Computed values

Ga₄NAs₃ in No. 160 | DFT-PBE | DOS near EF (about ±0.2 eV) 0.085 states/eV per atom
MoWN₂ in No. 156, biaxially strained by +3% in the (10-10) plane, cell otherwise fixed | DFT (LDA) (remark: doubtful: the average over energy may be far from the value at the Fermi level itself, and can even change the other way) | DOS near EF (about ±0.2 eV) 0.697 states/eV per atom
SnInAu₆ in No. 123 | DFT-PBE | DOS near EF (about ±0.2 eV) 0.332 states/eV per atom
TiCoZn2 in Fm-3m | PW91 | DOS near EF (about ±0.2 eV) 0.554 states/eV per atom | Fermi velocity averaged over the Fermi surface 3.553 10⁵ m/s